DFT results

In experiments on TeO2 (paratellurite, P41212), the refractive index is 2.2597 (single crystal, at 632.8 nm, in the basal plane). r2SCAN shifted to the HSE06 gap predicts that monoclinic tellurium dioxide (TeO2) (space group C2) has a refractive index at 589 nm (along b) of 2.03, a refractive index at 589 nm (at 35° from a) of 2.16 and a refractive index at 589 nm (at 40° from c) of 2.30. r2SCAN+rVV10 shifted to the HSE06 gap predicts that orthorhombic Ba2 O1 Te1 (space group Cmcm) has a refractive index at 589 nm (along a) of 2.34, a refractive index at 589 nm (along b) of 2.30 and a refractive index at 589 nm (along c) of 2.33. r2SCAN+rVV10 shifted to the HSE06 gap gives orthorhombic C6H8Cl2F3N3 (space group Cmcm) a refractive index at 589 nm (along a) of 1.82, a refractive index at 589 nm (along b) of 1.89 and a refractive index at 589 nm (along c) of 1.61. r2SCAN+rVV10 shifted to the HSE06 gap predicts that Al2Te3 (space group Cc) has a refractive index at 589 nm (nearly perpendicular to the bc plane) of 2.97, a refractive index at 589 nm (along b) of 2.98 and a refractive index at 589 nm (at 7° from c) of 3.03. r2SCAN shifted to the HSE06 gap predicts that trigonal Ge1 O8 Sr1 V2 (space group P-3) has a refractive index at 589 nm (across c) of 1.99 and a refractive index at 589 nm (along c) of 2.05. r2SCAN+rVV10 shifted to the HSE06 gap gives monoclinic Ag2 Bi2 S6 U1 (space group C2/m) a refractive index at 589 nm (at 36° from c) of 3.08, a refractive index at 589 nm (along b) of 3.46 and a refractive index at 589 nm (at 15° from a) of 3.82. r2SCAN+rVV10 shifted to the HSE06 gap predicts that monoclinic Cd1 Cs1 Sc1 Se3 (space group P21/m) has a refractive index at 589 nm (at 29° from a) of 2.39, a refractive index at 589 nm (along b) of 2.59 and a refractive index at 589 nm (at 51° from c) of 2.68. r2SCAN shifted to the HSE06 gap gives monoclinic N3 Sc1 W1 (space group P21/m) a refractive index at 589 nm (at 9° from c) of 2.80, a refractive index at 589 nm (nearly perpendicular to the bc plane) of 3.11 and a refractive index at 589 nm (along b) of 3.24. r2SCAN shifted to the HSE06 gap gives hexagonal B4 Na3 O12 Y3 (space group P63mc) a refractive index at 589 nm (across c) of 1.63 and a refractive index at 589 nm (along c) of 1.62. r2SCAN+rVV10 shifted to the HSE06 gap gives orthorhombic Sb1 Te1 Y1 (space group Pnma) a refractive index at 589 nm (along a) of 5.28, a refractive index at 589 nm (along b) of 4.44 and a refractive index at 589 nm (along c) of 4.04. r2SCAN+U shifted to the HSE06 gap gives trigonal Cl6 Ga1 Na1 U1 (space group P-31c) a refractive index at 589 nm (across c) of 1.83 and a refractive index at 589 nm (along c) of 1.82. r2SCAN shifted to the HSE06 gap predicts that rhombohedral F6 Re1 Sr1 (space group R-3) has a refractive index at 589 nm (across c) of 1.48 and a refractive index at 589 nm (along c) of 1.49.